monoclinic GdY3Sc4O12 [#6] | PBEsol+SOC | largest on-site spin moment: 6.739 μB | maximum absolute site-resolved orbital moment m_orb: 0.017 μB | energy relative to the composition-weighted average of GdScO3 and YScO3 in their Pnma forms: 0.341 meV atom⁻¹